Computed values

(010) 180° domain wall in orthorhombic Pca21 ZrO2, under +2% biaxial strain in the plane perpendicular to the polar axis, tetragonal pattern retained, polar layers displaced by ½ unit cell by HSE06 on r²SCAN+rVV10 geometries (remark: not checked against measurements) -> DW motion barrier for a uniform one-step displacement of the whole wall, O confined to its cation tetrahedron 7.8 mJ/m²